Computed values

According to HSE06, AlTiTa (P4/nmm) (on the lattice of MgTiTa) has a calculated band gap of 0.00 eV.

According to PBEsol, ordered SrMgPtSi1.5Ge0.5 (C2) has a calculated band gap of 0.00 eV.